DFT results

| formula | symmetry | functional | remark | result |
|---|---|---|---|---|
| Nb₆MoZn | #139 | DFT-LDA | - | electronic density of states near the Fermi level (within about 0.2 eV) 1.109 states/eV per atom |
| Mn3Pd2 | P4/mmm | r2SCAN meta-GGA | not the ground state; doubtful: it relaxed to a cell whose proportions differ from the given one's by over 8% | electronic density of states near the Fermi level (within about 0.2 eV) 0.474 states/eV per atom; spin polarisation in the vicinity of the Fermi level -36.14 %; VRH shear modulus G 43.13 GPa; Young's modulus (Voigt–Reuss–Hill average) 116.0 GPa; C11 146.4 GPa; C12 128.3 GPa |
| Sc₂Si | #164 | DFT-LDA | - | electronic density of states near the Fermi level (within about 0.2 eV) 1.291 states/eV per atom; mean carrier speed at the Fermi energy 1.970 10⁵ m/s |
| MnNiIrPt | Pmmm | DFT (PBEsol) | - | electronic density of states near the Fermi level (within about 0.2 eV) 1.036 states/eV per atom; mean carrier speed at the Fermi energy 3.111 10⁵ m/s; spin polarisation in the vicinity of the Fermi level 37.15 %; VRH shear modulus G 135.0 GPa; Young's modulus (Voigt–Reuss–Hill average) 345.9 GPa; largest on-site spin moment 3.033 Bohr magnetons |